Simulation summary

Crystal & Case & Functional & Remark & Mean electron affinity χ of the two faces, referenced to the bulk conduction band minimum [eV] \\
\hline
m-Hf$_{0.5}$Zr$_{0.5}$O$_{2}$ (101) slab in vacuum (P21/c, 8 cation layers) & alternating planes of hafnium and zirconium, uptake of 2 H$_{2}$O per 41 Å² cell on each face & r²SCAN+rVV10 & not checked against measurements; sensitive to the arrangement of H; the k-mesh can miss a band edge & 2.84 \\